transition-state theory on rev-vdW-DF2//r2SCAN+rVV10 (no better than guessing on published processes) run on bare Cu(111) versus methylated amorphous SiO2 (a model of SiOCH), with 2.8 Si-CH3 and 1.4 OH per nm², initial uptake of bis(ethylcyclopentadienyl)ruthenium after the inhibitor butanethiol (100 Pa; a layer with a one-molecule gap in each cell wherever it stays), precursor at 10 Pa (remark: this method missed its lab check on sticking probabilities; first steps on ideal surfaces, not a film's selectivity; one patch of a glass that a learned potential made; the limits are for a further step that takes 1 s or no time; the slab may have a lower form; this approach missed its lab check on selectivity; uptake on Cu(111) may be too high; uptake on SiOCH may be too high) finished: lower estimate of log10 of the relative uptake rate, Cu(111) vs. SiOCH, at T = 150 °C = -7.2, upper estimate of log10 of the uptake rate on Cu(111) relative to SiOCH at 150 °C = -4.3